Computed values

HfPtSe2Te2 (space group Cm)
functional: vdW-DF-cx
density of states within about 0.4 eV of the Fermi level: 0.227 states/eV per atom